1. α-quartz SiO2(0001) with a silanol number of 9.7 OH/nm² (all geminal), etch step (*O)2Si(OH)2 + H2O(g) + NH3(g) → (*O)Si(OH)3 + *OH + NH3(g) (H2O breaking the Si-O back bond, with NH3 as the proton's relay), 1.44 nm² cell: r2SCAN+rVV10 length of the new Si-O bond in the product 1.61 Å, length of the new O-H bond in the product 0.98 Å